Within DFT (r2SCAN), a neutral I-on-Br antisite defect in tetragonal Br4 I2 Pd1 Rb2 in I4/mmm, No. 139 (36-site supercell, all Δμ = 0 relative to the elemental phases) is found to have a formation energy of 0.42 eV. Within DFT-PBEsol, a neutral Ga-on-Au antisite defect in tetragonal Au2 Ga1 Ti1 in P4/mmm, No. 123 (32-site supercell, all Δμ = 0 relative to the elemental phases) is found to have a formation energy of 0.31 eV. A neutral Te monovacancy (next to 1 Cd and 3 Mg) in rhombohedral Cd3 Mg1 S1 Te3 in R3m, No. 160 (32-site supercell, all Δμ = 0 relative to the elemental phases) was studied in hybrid DFT (HSE06) (remark: doubtful: it includes the strain energy of another functional's geometry), where its formation energy equals 3.46 eV. A neutral C monovacancy (site 2 of 4) in triclinic C4 Ge3 Si7 in P1, No. 1 (28-site supercell, all Δμ = 0 relative to the elemental phases) was studied in DFT-PBEsol, where its formation energy equals 0.96 eV. A neutral Y monovacancy in monoclinic Ag6 Mg1 Y1 in C2/m, No. 12 (32-site supercell, all Δμ = 0 relative to the elemental phases) was studied in DFT-PBEsol, where its formation energy equals 2.45 eV. A neutral Sc monovacancy (11-fold site) in hexagonal Sc8 Te1 in P-62m, No. 189 (27-site supercell, μ_Sc at the Sc-rich limit) was studied in r2SCAN+D3(BJ)-ATM+SOC (remark: doubtful: it includes the strain energy of another functional's geometry), where its formation energy equals 2.14 eV. A neutral Ir monovacancy in orthorhombic Co2 Ir1 Ni3 Si6 in Pmm2, No. 25 (48-site supercell, all Δμ = 0 relative to the elemental phases) was studied in SevenNet-0 (machine-learned potential), where its formation energy equals 1.28 eV. Within DFT-PBEsol, a neutral Al-on-Ga antisite defect (next to 4 Sb) in monoclinic Al1 As2 Ga4 Sb3 in Cm, No. 8 (30-site supercell, all Δμ = 0 relative to the elemental phases) is found to have a formation energy of 0.03 eV. Within DFT-PBEsol, a neutral Sb-on-vanadium antisite defect in tetragonal Ge2 Nb1 Sb2 V1 in P4mm, No. 99 (24-site supercell, all Δμ = 0 relative to the elemental phases) is found to have a formation energy of 4.27 eV. A neutral Y-on-Cu antisite in CaYCu2Ge2 in P-3m1 (24-atom cell, from the pure elements) was studied in vdW-DF-C09 (remark: doubtful: it includes the strain energy of another functional's geometry), where its formation energy equals 0.62 eV. Within hybrid DFT (HSE06), a neutral Ag-on-In antisite in CaAuAgIn in F-43m (32-atom cell, from the pure elements) (remark: doubtful: it includes the strain energy of another functional's geometry) is found to have a formation energy of 0.51 eV. Within DFT-PBEsol, a neutral C interstitial in Mo5Cr3N8 in Pmm2 (32-atom cell, from the pure elements) (remark: doubtful: the cells may be in different spin or electronic states, so their differences needn't come from the stated change) is found to have a formation energy of 3.03 eV. Within SevenNet-l3i5 (machine-learned potential), a neutral Ni vacancy (16-fold site) in MgNi3 in P-4m2 (24-atom cell, Mg-rich) is found to have a formation energy of 0.68 eV. Within r2SCAN+D3(BJ)-ATM, a neutral P vacancy (site 3 of 3) in Ga7P3Sb4 in Cm (42-atom cell, from the pure elements) (remark: doubtful: it includes the strain energy of another functional's geometry) is found to have a formation energy of 2.45 eV. Within rVV10, a neutral Sn monovacancy (site 1 of 2) in trigonal S10 Sn3 Zr2 in P-3m1, No. 164 (45-site supercell, all Δμ = 0 relative to the elemental phases) is found to have a formation energy of 2.82 eV. A neutral Cd monovacancy (next to 3 O and 1 S) in trigonal Cd2 O1 S1 in P3m1, No. 156 (36-site supercell, all Δμ = 0 relative to the elemental phases) was studied in DFT (LDA) (remark: doubtful: it includes the strain energy of another functional's geometry), where its formation energy equals 3.50 eV. A neutral Ti vacancy (site 2 of 2) in TiSi2C3 in Cm (48-atom cell, from the pure elements) was studied in DFT (r2SCAN), where its formation energy equals 6.64 eV. A neutral Pm monovacancy in A-type Pm2O3 (30-site supercell, μ_Pm at the Pm-rich limit) was studied in SevenNet-l3i5 (machine-learned potential), where its formation energy equals 12.12 eV. Within DFT (r2SCAN), a neutral In vacancy (site 2 of 4) in In3Se2S2 in R3m (28-atom cell, from the pure elements) is found to have a formation energy of 0.25 eV. A neutral Ge vacancy (site 1 of 2) in Si2GeSn in R3m (32-atom cell, from the pure elements) was studied in DFT (LDA), where its formation energy equals 1.73 eV. A neutral Ca vacancy (site 1 of 2) in Ca8Pt5Au in I-4 (28-atom cell, from the pure elements) was studied in optPBE-vdW (remark: doubtful: it includes the strain energy of another functional's geometry), where its formation energy equals 2.05 eV. Within AM05, a neutral Mn-on-Mg antisite defect (next to 12 Mg) in hexagonal Mg14 Mn1 Y1 in P-6m2, No. 187 (32-site supercell, all Δμ = 0 relative to the elemental phases) (remark: doubtful: it includes the strain energy of another functional's geometry) is found to have a formation energy of 1.15 eV. A neutral La monovacancy in hexagonal La2 P2 Pd1 Pt1 in P-6m2, No. 187 (24-site supercell, all Δμ = 0 relative to the elemental phases) was studied in DFT-PBEsol, where its formation energy equals 4.69 eV. A neutral Al monovacancy (next to 4 Al, 6 Co and 4 Cu) in tetragonal Al2 Co3 Cu1 in P4mm, No. 99 (24-site supercell, all Δμ = 0 relative to the elemental phases) was studied in DFT (r2SCAN) (remark: doubtful: it includes the strain energy of another functional's geometry), where its formation energy equals 2.34 eV. A neutral Y-on-Zn antisite defect in hexagonal N3 Y4 Zn1 in P6_3/mmc, No. 194 (48-site supercell, all Δμ = 0 relative to the elemental phases) was studied in DFT-PBEsol, where its formation energy equals 0.75 eV. Within optB88-vdW, a neutral Ge-on-Ni antisite defect (13-fold site) in hexagonal Ge1 Ni2 in P-62m, No. 189 (27-site supercell, μ_Ge at the Ge-rich limit) (remark: doubtful: it includes the strain energy of another functional's geometry) is found to have a formation energy of 1.68 eV. A neutral Ni vacancy (site 1 of 3) in TaRhNi2 in Amm2 (32-atom cell, from the pure elements) was studied in AM05 (remark: doubtful: it includes the strain energy of another functional's geometry), where its formation energy equals 2.53 eV. A neutral P vacancy (site 7 of 7) in GaAl7P7As in Cm (32-atom cell, from the pure elements) was studied in DFT-PBEsol, where its formation energy equals 3.54 eV. Within AM05, a neutral interstitial H atom in trigonal Ca1 F6 Na1 Y1 in P3, No. 143 (27-site supercell, all Δμ = 0 relative to the elemental phases) (remark: doubtful: it includes the strain energy of another functional's geometry) is found to have a formation energy of 2.99 eV. A neutral Nb monovacancy (site 3 of 3) in rhombohedral C3 Nb5 Ta1 in R3, No. 146 (36-site supercell, all Δμ = 0 relative to the elemental phases) was studied in DFT (r2SCAN), where its formation energy equals 5.17 eV. A neutral Al monovacancy (site 2 of 2) in trigonal Al3 N2 Y9 in P-3m1, No. 164 (28-site supercell, all Δμ = 0 relative to the elemental phases) was studied in hybrid DFT (HSE06) (remark: doubtful: it includes the strain energy of another functional's geometry), where its formation energy equals 2.84 eV. A neutral S monovacancy (next to 6 Zr) in hexagonal C1 Hf1 S1 Zr1 in P-6m2, No. 187 (32-site supercell, all Δμ = 0 relative to the elemental phases) was studied in hybrid DFT (HSE06) (remark: doubtful: it includes the strain energy of another functional's geometry), where its formation energy equals 4.42 eV.